Computed values

## ScRhAu2 in I-4m2, palladium substitutional on gold (site 2 of 2), substitution level 1/16
DFT-PBEsol results
substitution energy: 0.00 eV

## B4P2AsSb in Cm, tin substitutional on arsenic, substitution level 1/4
DFT-r2SCAN results
substitution energy: 1.99 eV